First-principles data

Compound & Space group & System & Functional & Remark & Result \\
\hline
cadmium iodide (CdI2) & - & neutral missing cadmium atom in a sheet, 36-atom host supercell & r2SCAN meta-GGA & - & total magnetic moment per cell 2 μ_B; largest local magnetic moment (spin contribution) 0.174 μ_B \\
niobium trisulfide-I & - & substitutional sodium on the niobium site (site 1 of 2), substitution level 1/8 & rVV10 & - & average DOS within approximately ±0.4 eV of the Fermi level 0.270 states/eV per atom \\
WMo3S4Te4 & P-6m2 & neutral Mo vacancy (next to 6 Te), 48-atom cell & DFT-LDA & - & total magnetic moment per cell 0.002 μ_B; largest local magnetic moment (spin contribution) 0.000 μ_B \\
CsRb3Cd2Sn2 & Pm & neutral Cs-on-Rb antisite (site 1 of 3), 32-atom cell & B1WC & - & calculated widest band gap in the vicinity of the Fermi level 0.883 eV; calculated ε(lowest unoccupied) − ε(highest occupied) 0.883 eV \\
Fe8Al & I4/mmm & - & PBEsol+DMFT & - & highest long-lived on-site d-electron moment in the paramagnetic (PM) phase 2.020 μ_B; instantaneous d-shell moment (maximum over sites) 2.465 μ_B \\
Mg2HgZnS4 (11-20) & P3m1 & 6.0 Å slab & HSE06 hybrid DFT & - & γ_surf 0.45 J/m2 \\
TiCoPdGa & I-4m2 & substitutional lead on the gallium site, substitution level 1/8 & r2SCAN+SOC & - & substitutional energy 2.05 eV \\
Pr3Tl & Pm-3m & - & r2SCAN meta-GGA & - & average DOS within approximately ±0.4 eV of the Fermi level 1.768 states/eV per atom; spin polarization near the Fermi level 67.40 %; largest local magnetic moment (spin contribution) 2.618 μ_B \\
TiNb2Mo3 (1 1 0) & P4/mmm & 6.7 Å slab & r2SCAN meta-GGA & doubtful & average DOS within approximately ±0.2 eV of the Fermi level 1.013 states/eV per atom \\
NbCrP (10-10) & P-62m & 22.1 Å slab & MACE-MPA-0 (machine-learned potential) & - & γ_surf 2.11 J/m2 \\
Ge2Si10H3 & - & 2D slab & r2SCAN meta-GGA & - & electron affinity χ 3.71 eV \\
Ti4WRu3 (1 1 0) & P4/mmm & 8.6 Å slab & r2SCAN meta-GGA & - & work function φ 4.65 eV \\
V6MoAl & Pm-3 & neutral Mo vacancy, 32-atom cell & optB86b-vdW & - & average DOS within approximately ±0.4 eV of the Fermi level 1.223 states/eV per atom \\
Fe3Ga2 (11-20) & R-3m & 8.1 Å slab & DFT-LDA & - & average DOS within approximately ±0.2 eV of the Fermi level 0.986 states/eV per atom; spin polarization near the Fermi level -40.32 %; largest local magnetic moment (spin contribution) 2.303 μ_B \\
zinc titanium nitride (ZnTiN2) & Pna2_1 & substitutional vanadium on the titanium site, substitution level 1/8 & DFT (PBEsol) & - & total magnetic moment per cell 1 μ_B; largest local magnetic moment (spin contribution) 0.599 μ_B \\
BaO3 & Aea2 & - & HSE06 hybrid DFT & - & calculated E_gap 4.29 eV \\
BaSc2As2 & I4/mmm & - & vdW-DF-cx & doubtful: it includes the strain energy of another functional's geometry & E_form -1.18 eV per atom \\
Ti2CO (1 1 0) & I4_1/amd & 6.0 Å slab & DFT (PBEsol) & - & γ_surf 2.94 J/m2 \\
IrRhZn4Si2 & - & (11-20) slab, ca. 8 Å thick, outermost iridium exchanged for platinum & DFT (PBEsol) & - & average DOS within approximately ±0.2 eV of the Fermi level 0.203 states/eV per atom \\
Pt7Ag & Fm-3m & neutral missing platinum atom (next to 2 Ag and 10 Pt), 32-atom host supercell & HSE06 hybrid DFT & - & average DOS within approximately ±0.4 eV of the Fermi level 0.875 states/eV per atom \\
MgCd3Sn2O8 & Pm & neutral cadmium-on-magnesium antisite, 56-atom host supercell & HSE06 hybrid DFT & - & average outward displacement of the defect's nearest neighbors 0.102 Å; max. displacement of host atoms 0.123 Å \\
LaRh2Zn3 & P6/mmm & neutral lanthanum-on-rhodium antisite, 36-atom host supercell & BEEF-vdW & - & average DOS within approximately ±0.4 eV of the Fermi level 0.554 states/eV per atom \\
ordered Sn0.25Ge0.625Si0.125 & Pm & neutral missing germanium atom (site 5 of 5), 32-atom host supercell & HISS & - & average DOS within approximately ±0.4 eV of the Fermi level 0.143 states/eV per atom \\
Sc2ZnVO6 & P1 & substitutional fluorine on the oxygen site (site 3 of 6), substitution level 1/18 & r2SCAN meta-GGA & - & total magnetic moment per cell 4 μ_B; largest local magnetic moment (spin contribution) 1.523 μ_B \\